Computed values

At the rMS-RPBEl level, a (0001)-oriented surface of intermetallic Nb2Mo3 in R-3m (9.2 Å thick film) (remark: doubtful: it includes the strain energy of another functional's geometry) shows a surface energy σ of 3.38 J m⁻².
At the HSE level, Sn_In (site 3 of 4) in In4AlP4As in Imm2 (substituted fraction x = 1/12) shows a calculated maximum gap around the Fermi energy of 1.252 eV and a calculated electronic gap between occupied and empty levels of 0.000 eV.